DFT-r2SCAN predicts that TiTa2Nb2B6 (Cmmm) has an enthalpy of formation of -0.92 eV per atom.
DFT-r2SCAN predicts that CuMgScS₃ (P2₁/m) has an enthalpy of formation of -1.45 eV per atom.